First-principles data

SnGaMn (space group P4/nmm) / DFT-PBEsol / net moment 0.71 μB per atom
Co2Pd3CrO6 (space group C2/m), (010) face, 4.3 Å thick film / DFT-PBEsol / net moment 0.51 μB per atom
chromium arsenide, (010) film, around 7 angstroms thick, outermost arsenic swapped out for phosphorus / DFT-PBE / net moment 1.28 μB per atom
CuCo (space group R-3m), (11-20) face, 8.6 Å thick film / DFT-PBEsol / net moment 0.81 μB per atom
NiFe3P2 (space group Pmn21), (100) face, 7.0 Å thick film / WC / net moment 0.88 μB per atom
MnRbTe2 (space group I-4m2), (100) face, 8.6 Å thick film / DFT-PBEsol / net moment 1.00 μB per atom
Cr2CN (space group P-3m1), (0001) face, 8.1 Å thick film / DFT-PBEsol / net moment 0.00 μB per atom
CoRh (space group P-6m2), (11-20) face, 6.5 Å thick film / DFT-PBEsol / net moment 1.31 μB per atom
NiCrTe2 (space group Imm2) / DFT-PBEsol / net moment 0.79 μB per atom
AlCo2Ir (space group Immm), (010) face, 8.2 Å thick film / PW91 / net moment 0.82 μB per atom
Co2Fe, (0001) film, t_film ≈ 12 Å, surface ∥ parent {111}_cubic / DFT-PBEsol / net moment 1.98 μB per atom
B20 manganese monosilicide, (001) face, 4.5 Å thick film / DFT-PBE / net moment 1.08 μB per atom